substrate-free HfO2 film with a thickness of 8 cation layers, cut parallel to the (111) plane of the polar Pca21 crystal, polar axis ∥ c, adsorbate-free by r2SCAN+rVV10 (remark: not checked against measurements; the k-mesh can miss a band edge) -> IP of the P+ surface 3.58 eV, ionisation potential at the negatively polarised face 7.25 eV, electron affinity of the positive polar surface 2.20 eV, depth of the conduction band minimum below the vacuum level of the negative polar face 5.87 eV, calculated energy band gap (counting any surface states) 1.38 eV
substrate-free ZrO2 film with a thickness of 5 cation layers, cut parallel to the (111) plane of the polar Pca21 crystal, polar axis c, in-plane lattice relaxed, with areas as cut, with 1 × (OH⁻ added on the positive face and H⁺ added on the negative face) per 46 Å² cell by one-shot HSE06 on r2SCAN+rVV10 orbitals and geometries (remark: not checked against measurements; sensitive to the arrangement of H; the k-mesh can miss a band edge) -> IP of the P+ surface 7.15 eV, ionisation potential at the negatively polarised face 7.18 eV, electron affinity of the positive polar surface 1.70 eV, depth of the conduction band minimum below the vacuum level of the negative polar face 1.74 eV, calculated energy band gap (counting any surface states) 5.45 eV
isolated slab with 6 metal-atom layers built from bulk P42/nmc Hf0.5Zr0.5O2 in the (001) orientation, indices defined for lattice constants 3.6, 3.6, 5.2 Å, hafnium and zirconium occupying alternate planes, double-sided adsorption with 2 HF per side in a 26 Å² cell by r2SCAN+rVV10 (remark: the same calculation in HSE06 missed its lab check; it may have no barrier to the lower form; sensitive to the arrangement of H; only metastable; the k-mesh can miss a band edge) -> ionisation energy from the bulk band edge (mean of both faces) 8.03 eV